K₂MgSnTe₄ (space group #121), neutral vacancy on the magnesium sublattice, 32-atom cell / HSEsol (remark: doubtful) / total spin magnetic moment of the cell: 2 μ_B
Li₂BF₅ (space group #141), neutral vacancy on the fluorine sublattice (4-fold site), 32-atom cell / DFT (PBEsol) / total spin magnetic moment of the cell: 1.001 μ_B / highest spin magnetic moment among all atomic sites: 0.019 μ_B
AlB6N7 (space group C2), neutral H interstitial, 56-atom cell / r2SCAN+D3(BJ) (remark: doubtful: the cell isn't fully relaxed) / total spin magnetic moment of the cell: 1 μ_B / highest spin magnetic moment among all atomic sites: 0.172 μ_B
V₃CrSnTe₈ (space group #160), neutral vacancy on the tellurium sublattice (next to 1 Sn and 3 V), 26-atom cell / HSE06 hybrid DFT / total spin magnetic moment of the cell: 18 μ_B / highest spin magnetic moment among all atomic sites: 3.498 μ_B
Co₆SiGe₂ (space group #189), zinc substitutional on germanium, 1 in 6 / r2SCAN+rVV10 (remark: doubtful) / total spin magnetic moment of the cell: 22.56 μ_B
Mg₂CdTeO₆ (space group #146), neutral vacancy on the tellurium sublattice, 40-atom cell / PBEsol+SOC / total spin magnetic moment of the cell: 6.002 μ_B / highest spin magnetic moment among all atomic sites: 0.671 μ_B / maximum absolute m_orb over all atomic sites: 0.005 μ_B
Ni2H (space group P-3m1), neutral Ni vacancy, 27-atom cell / r2SCAN+rVV10 (remark: doubtful) / total spin magnetic moment of the cell: 6.872 μ_B
K2TeS3 (space group P21/c), Sb substituting for Te, 1 in 4 / GAM / total spin magnetic moment of the cell: 1 μ_B / highest spin magnetic moment among all atomic sites: 0.156 μ_B
HfW₂O₈ (space group #164), tantalum substitutional on tungsten, 1 in 6 / PBEsol+SOC / total spin magnetic moment of the cell: 0.998 μ_B / highest spin magnetic moment among all atomic sites: 0.473 μ_B / maximum absolute m_orb over all atomic sites: 0.184 μ_B
In3Ga2AlP6 (space group Pm), neutral P vacancy (site 1 of 6), 24-atom cell / DFT-LDA (remark: doubtful: the moment doesn't fit the electron count, so bands are partly filled on this k-mesh) / total spin magnetic moment of the cell: 0.555 μ_B / highest spin magnetic moment among all atomic sites: 0.127 μ_B
TeO3 (space group R-3c), In substituting for Te, 1 in 8 / rev-vdW-DF2 / total spin magnetic moment of the cell: 3 μ_B / highest spin magnetic moment among all atomic sites: 0.261 μ_B
Cs₄TeHI (space group #107), neutral vacancy on the cesium sublattice (next to 2 H), 35-atom cell / r2SCAN+D3(BJ)-ATM / total spin magnetic moment of the cell: 1 μ_B / highest spin magnetic moment among all atomic sites: 0.174 μ_B